Simulation summary

[r²SCAN] zeta′-SnAu5, +1.5% isotropic strain within the (0001) plane (remark: doubtful: the k-mesh, or the interpolation on it, may be too coarse): strain energy per atom = 3.195 meV atom⁻¹, mean in-plane normal stress in the tension-positive convention = 1.657 GPa
[PBEsol] GeSi2 (space group P-3m1, #164), -1.2% isotropic strain within the (0001) plane: strain energy per atom = 3.933 meV atom⁻¹, mean in-plane normal stress in the tension-positive convention = -2.525 GPa